First-principles data

[r2SCAN+rVV10] a-Al2O3 with a surface OH coverage of 7.2 per nm², reaction O-H* + MoO2Cl2 → O-MoO2Cl* + HCl at a full inhibitor layer of (dimethylamino)dimethyl(3,3,3-trifluoropropyl)silane (bound by SiMe2(C2H4CF3)(NMe2) + H* → SiC5H10F3* + C2H7N; 1.8 per nm²), less one molecule per cell,, A = 1.11 nm² per cell (remark: one patch of a glass that a learned potential made; the slab has a lower form): q_B(reacting O, TS) from Bader charge analysis = -1.24 e, q_B(reacting H, TS) from Bader charge analysis = 0.50 e, q_B(reacting Mo, TS) from Bader charge analysis = 2.58 e, q_B(reacting Cl, TS) from Bader charge analysis = -0.55 e
[r2SCAN+rVV10] amorphous HfO2 with 6.7 OH per nm², reaction O-H* + HfCpCl3 → O-Hf(C5H5)Cl2* + HCl (HfCpCl3 = trichloro(cyclopentadienyl)hafnium) at a full inhibitor layer of butanethiol (bound by BuSH + OH* → C4H9S* + H2O; 3.3 per nm²), less one molecule per cell,, 1.19 nm² cell (remark: one patch of a glass that a learned potential made): q_B(reacting O, TS) from Bader charge analysis = -1.27 e, q_B(reacting H, TS) from Bader charge analysis = 0.49 e, q_B(reacting Hf, TS) from Bader charge analysis = 2.40 e, q_B(reacting Cl, TS) from Bader charge analysis = -0.59 e
[r2SCAN+rVV10] a-SiO2 with a surface OH coverage of 4.1 per nm², reaction O-H* + AlH3(NMe3) → O-AlH2(NMe3)* + H2 (AlH3(NMe3) = trihydrido(trimethylamine)aluminium) at a full inhibitor layer of (dimethylamino)trimethylsilane (bound by SiMe3(NMe2) + H* → SiC3H9* + C2H7N; 2.8 per nm²), A = 1.45 nm² per cell (remark: one patch of a glass that a learned potential made; the slab has a lower form): q_B(reacting O, TS) from Bader charge analysis = -1.55 e, q_B(reacting Al, TS) from Bader charge analysis = 2.39 e